Simulation summary

## CuLaO4Y in No. 39, +1.2% biaxial strain in the (010) plane
DFT-PBE results
electronic DOS in a window of about ±0.4 eV centered on the Fermi energy: 0.155 states/eV per atom
energy difference ΔE with respect to the unstrained lattice: 2.380 meV per atom
mean in-plane stress (negative in compression): 2.579 GPa

## Ge2InSbTe5 in No. 156, P3m1 order with 10% unlike pairs
DFT-r2SCAN results
electronic DOS in a window of about ±0.4 eV centered on the Fermi energy: 0.309 states/eV per atom

## Ca3FeN3 in P63/m, +0.5% biaxial strain in the (0001) plane
AM05 results
electronic DOS in a window of about ±0.4 eV centered on the Fermi energy: 0.329 states/eV per atom
largest atomic spin magnetic moment: 1.729 Bohr magnetons

## Cr4FeMgO8 in No. 44, +1.5% uniaxial strain along [100], other dimensions held
DFT-PBE results
remark: doubtful
electronic DOS in a window of about ±0.4 eV centered on the Fermi energy: 0.213 states/eV per atom
spin polarisation near the Fermi level: -99.11 %

## CHf3N2 in No. 12, C2/m order with 39% unlike pairs
DFT-r2SCAN results
electronic DOS in a window of about ±0.4 eV centered on the Fermi energy: 0.236 states/eV per atom
energy difference ΔE with respect to the C2/m arrangement having 44% dissimilar-atom pairs: 6.894 meV per atom

## cubic GaS8V4, +1.2% uniaxial strain along [001]
DFT-PBE results
remark: doubtful: the average over energy may be far from the value at the Fermi level itself, and can even change the other way
electronic DOS in a window of about ±0.4 eV centered on the Fermi energy: 0.406 states/eV per atom
spin polarisation near the Fermi level: -27.86 %

## ordered HfSe1.5Te0.5 in No. 164
rSCAN results
electronic DOS in a window of about ±0.4 eV centered on the Fermi energy: 0.142 states/eV per atom

## As2Ga4NP in No. 38
PW91 results
remark: doubtful
electronic DOS in a window of about ±0.4 eV centered on the Fermi energy: 0.102 states/eV per atom

## MoS4Te4W3 in No. 6
DFT (LDA) results
electronic DOS in a window of about ±0.4 eV centered on the Fermi energy: 0.325 states/eV per atom

## Cu5Zn8 in No. 217, +1% biaxial strain in the (001) plane, other dimensions held
DFT-PBE results
remark: doubtful
electronic DOS in a window of about ±0.4 eV centered on the Fermi energy: 0.210 states/eV per atom

## ScBN2 in Cm, on the lattice of AlBN2
DFT-r2SCAN results
electronic DOS in a window of about ±0.4 eV centered on the Fermi energy: 0.171 states/eV per atom

## B3NiPd2 in No. 63, +3% uniaxial strain along [010], other dimensions held
DFT-PBEsol results
electronic DOS in a window of about ±0.4 eV centered on the Fermi energy: 0.324 states/eV per atom
energy difference ΔE with respect to the unstrained lattice: 8.984 meV per atom
stress along the uniaxial loading direction (positive for tension): 9.581 GPa